[HSE06+BSE] Ba2ZrPbO6 (space group C2/m): refractive index at 589 nm with excitons = 2.258
[HSE06+BSE] LaLuO3 (space group P2/m), 1 + 1 superlattice: refractive index at 589 nm with excitons = 2.167